Calculated properties

crystal, system, functional, remark, result
amorphous In-Ga-Zn oxide (In:Ga:Zn = 10:1:1), "In atom (bonded to 6 O; 2.81 Å from the defect) at interstitial H (charge +1; as a hydroxyl; nearest metals In at 2.6 Å, In at 2.7 Å, In at 2.8 Å, Ga at 3.0 Å and In at 3.2 Å)", LAK on r²SCAN geometries, "such values missed their lab check, which had only other elements; a learned potential made the glass", quadrupole coupling C_Q of ¹¹⁵In -133 MHz
amorphous Al2O3 with 7.2 OH per 100 Å² of surface, "reaction OH* + PhPO3H2 → C6H6O3P* + H2O (PhPO3H2 = phenylphosphonic acid), supercell area of 1.11 nm²", rev-vdW-DF2//r²SCAN+rVV10, r2SCAN+rVV10 missed its lab check on barriers; includes a surface proton's move; one patch of a glass that a learned potential made; the slab has a lower form, activation barrier (from the adsorbed state) 0.45 eV